According to ωB97X-D3(BJ), gaseous SO2H2⁺ (doublet, cation of: dihydridodioxosulfur) (remark: the ion is at best metastable) has a shortest S-O distance (center to ligand) of 1.403 Å, a longest S-O distance (center to ligand) of 1.549 Å, a S-H distance (center to ligand) of 1.370 Å, a H-S-H angle of 105 degrees, a smallest H-S-O angle of 96 degrees and a largest H-S-O angle of 116 degrees.